Calculated properties

compound, space group, method, remark, mixing enthalpy with respect to P4mm W2GeP and P4mm W2PbP [meV per atom]
orthorhombic W6PbGe2P3, Cmm2, optB88-vdW, doubtful: it includes the strain energy of another functional's geometry, 67.26